With r2SCAN+rVV10, we obtain for amorphous Sb16Se84 an average CN of 2.180 and a per-atom formation energy of -0.020 eV atom⁻¹. With r2SCAN, we obtain for amorphous Fe41Co28B19P12 (remark: a learned potential made the glass) an average CN of 11.79 and a bond length (mean) of 2.435 Å.